First-principles data

211 MAX phase Nb2AlC, +1.5% biaxial strain parallel to (0001), zero out-of-plane strain
functional: DFT-PBE
density of states within about 0.2 eV of the Fermi level: 0.422 states/eV per atom
energy relative to the unstrained cell: 7.888 meV/atom
mean in-plane stress, positive in tension: 5.576 GPa

GeSi2 (space group I-4m2)
functional: SCAN
calculated smallest direct gap: 0.821 eV